We ran DFT-PBE on a 2D slab of HfSe6SnZr and found that its average nearest-neighbor distance ⟨d_NN⟩ is 2.702 Å, its vertical distance between the top and bottom atoms is 3.180 Å, its a-axis lattice constant is 6.623 Å and its average of the 6 shortest interatomic distances from the Sn site is 2.752 Å.
When ZnSc (Pm-3m) (on the lattice of ZnEr) is calculated with DFT-PBE, the average nearest-neighbor distance ⟨d_NN⟩ is 3.103 Å and the average of the 8 shortest interatomic distances from the Sc site is 3.103 Å.
We ran PBE+D3(BJ) on Bi3SbSe3Te3 (R3m, no. 160) (+3% shear strain between [11-20] and [1-100]) and found that its average nearest-neighbor distance ⟨d_NN⟩ is 2.969 Å, its shortest center-to-vertex distance in the Bi coordination polyhedron is 2.876 Å and its longest Bi bond length in the first coordination shell is 3.210 Å.
We ran DFT-PBEsol on NaCa (P4/mmm) (on the lattice of SrCa) and found that its average nearest-neighbor distance ⟨d_NN⟩ is 4.014 Å and its average of the 12 shortest interatomic distances from the Na site is 4.023 Å.
We ran DFT-PBE on hexagonal close-packed Rh and found that its average nearest-neighbor distance ⟨d_NN⟩ is 2.698 Å, its a-axis lattice constant is 2.725 Å, its c-axis lattice parameter is 4.383 Å and its average of the 12 shortest interatomic distances from the Rh site is 2.711 Å.
When CdP2 (I4122) (+3% shear strain between [110] and [001]) is calculated with DFT-r2SCAN, the average nearest-neighbor distance ⟨d_NN⟩ is 2.337 Å, the shortest center-to-vertex distance in the Cd coordination polyhedron is 2.599 Å and the longest Cd bond length in the first coordination shell is 2.671 Å.
We ran DFT-PBEsol on CuFe5Se6 (P-3m1, no. 164) (-3% uniaxial strain along [11-20], other dimensions held) and found that its average nearest-neighbor distance ⟨d_NN⟩ is 2.405 Å, its shortest center-to-vertex distance in the Cu coordination polyhedron is 2.537 Å and its longest Cu bond length in the first coordination shell is 2.643 Å.
When Al3N4Y (Cmmm, no. 65) (+3% biaxial strain in the (001) plane, other dimensions held) is calculated with DFT-PBE, the average nearest-neighbor distance ⟨d_NN⟩ is 2.149 Å, the shortest center-to-vertex distance in the Al coordination polyhedron is 2.084 Å and the longest Al bond length in the first coordination shell is 2.213 Å.
When Al4PSb3 (P-43m, no. 215) (on the lattice of Ga4Sb3P) is calculated with DFT-PBEsol, the average nearest-neighbor distance ⟨d_NN⟩ is 2.497 Å and the average of the 4 shortest interatomic distances from the Al site is 2.576 Å.
When FeGaLa2O6 (R-3, no. 148) (on the lattice of La2FeAlO6) is calculated with DFT-PBE, the average nearest-neighbor distance ⟨d_NN⟩ is 2.042 Å and the average of the 6 shortest interatomic distances from the Ga site is 1.963 Å.
We ran DFT-PBEsol on Zr3Co3Ge2Si (P-6) (on the lattice of Ti3Co3Ge2Si) and found that its average nearest-neighbor distance ⟨d_NN⟩ is 2.416 Å and its average of the 7 shortest interatomic distances from the Zr site is 2.631 Å.
When a sheet of In6TeS2Se3 (+2.4% biaxial strain in its plane) is calculated with DFT-PBE, the average nearest-neighbor distance ⟨d_NN⟩ is 2.672 Å, the vertical distance between the top and bottom atoms is 5.528 Å, the shortest center-to-vertex distance in the S coordination polyhedron is 2.590 Å and the longest S bond length in the first coordination shell is 2.590 Å.